First-principles data

Formula & System & Theory & Remark & Result \\
\hline
bare bixbyite In2O3(111) & F atom (in F5W; bonded to W, and to In of the surface; one of 2 alike) of reacted WF6 (split into F5W (on In and O) and F (on In)), coverage 0.56 per nm² & r²SCAN ΔSCF on r²SCAN+rVV10 geometries & not checked against measurements; other products may be lower & F 1s BE shift (reference: F attached to W in WF$_6$ vapor) -2.14 eV; initial-state contribution to the F 1s core-level shift relative to F bonded to W in gas-phase WF$_6$ -0.94 eV; final-state contribution to the F 1s core-level shift relative to F bonded to W in gas-phase WF$_6$ -1.20 eV \\
α-cristobalite SiO2(101) with 4.9 single silanols per nm² & reaction O-Mn(iPr-amd)* + NH3 → O-Mn(NH2)* + HiPr-amd (co-reactant's ligand exchange; following O-H* + Mn(iPr-amd)2 → O-Mn(iPr-amd)* + HiPr-amd; the grafted Mn is bonded to one O and one OH of the surface; iPr-amd = N,N'-diisopropylacetamidinato), 1.63 nm² cell & RPBE//r²SCAN+rVV10 & not checked against measurements; other bonds change too & reaction energy from separated reactants to separated products -0.80 eV \\
InP & complex formed by B on the In site and a H interstitial defect ($\mathrm{B_{In}}$–$\mathrm{H_{i}}$), charge -1, C3v symmetry, local vibrational mode: the 3rd highest of 7 found about its light atoms, 2-fold degenerate & HSE06 at r²SCAN's lattice & the defect has a further local mode, which wasn't calculated & harmonic frequency calculated in the 64-atom host supercell with one k-point 560 1/cm \\
Si$_3$H$_8$* → SiH$_3$SiH$_2$* + SiH$_3$* on Si-terminated TaSi$_2$(10-12) with 7.9 CH$_3$ nm⁻² preadsorbed & slab area 1.53 × 10⁻¹⁴ cm² per cell & harmonic transition-state theory on optB88-vdW//rev-vdW-DF2 & the same calculation in rev-vdW-DF2 missed its lab check on clean surfaces' barriers; the surface itself rearranges; the layer rearranges into a lower form than its reference; an adsorbed state may be short-lived; it may split as it lands; the layer has a lower arrangement that the search missed; counts from the reactant's rearranged layer; the top may be too high, as its layer is in a higher form than the reactant's; further bonds break past the saddle & log10(k$_f$/s⁻¹) at 200 °C -3.3; log10(k$_f$/s⁻¹) at 300 °C -1.0; log10(k$_f$/s⁻¹) at 400 °C 0.6 \\
amorphous In-Ga-Zn oxide (In:Ga:Zn = 4:1:1) & O atom (of a hydroxyl; neighbours Ga at 1.92 Å (which has 5 O), In at 2.08 Å (5 O); H at 0.980 Å; 0.98 Å from the defect) at interstitial H (charge +1; as a hydroxyl; nearest metals Zn at 2.3 Å, Ga at 2.5 Å, In at 2.6 Å, In at 3.4 Å and In at 3.4 Å) & r2SCAN meta-GGA & not checked against measurements; a learned potential made the glass; includes a lasting rearrangement of the glass; without the cell's charged background, about 0.2 eV higher per unit of positive charge; with the core hole its sign may differ & initial-state ΔBE(O 1s) vs. the O mean in the defect-free film 0.79 eV; O 1s binding energy shift in the initial-state approximation, relative to the same atom without the defect 0.96 eV \\
amorphous indium gallium zinc oxide with an atomic ratio of In:Ga:Zn = 1:2:1 & Zn atom (bonded to 4 O; 3.47 Å from the defect) at interstitial H (charge -1; as a hydroxyl; nearest metals Ga at 2.5 Å, Ga at 2.5 Å, Ga at 2.8 Å, In at 2.8 Å and In at 3.0 Å) & LAK on r²SCAN geometries & such values missed their lab check; a learned potential made the glass; it may ionize in a larger cell; metals trap two of the electrons, and in HSE06 such forms are almost never as stable as charge +1; includes a lasting rearrangement of the glass; the sign means little, as η is near 1 & ⁶⁷Zn NQCC (C_Q) 27.8 MHz \\
amorphous oxide of In and Ga in the atomic ratio 3:1 & In atom (bonded to 5 O; 2.85 Å from the defect) at interstitial H (charge -1; as H on metal; nearest metals In at 1.8 Å, In at 2.1 Å, In at 2.8 Å, In at 2.9 Å and In at 3.5 Å) & LAK on r²SCAN geometries & such values missed their lab check, which had only other elements; a learned potential made the glass; usually not the lowest form at this charge & ¹¹⁵In quadrupolar coupling constant C_Q 178 MHz \\
hexagonal La$_2$O$_3$ & complex formed by N on the O site and Sr on the La site ($\mathrm{N_{O}}$–$\mathrm{Sr_{La}}$), charge +3, at a 4-fold site of O, C1 but nearly Cs symmetry, local vibrational mode: the highest of 3 & r2SCAN meta-GGA & - & kinetic energy distribution (KED) fraction for the N atom in the defect 0.58; modal KE fraction (O neighbour, 1.36 Å from defect N) 0.26; modal KE fraction (O neighbour, 1.37 Å from defect N) 0.15; inclination to the c axis of the motion of the nitrogen atom in the defect 22 degrees \\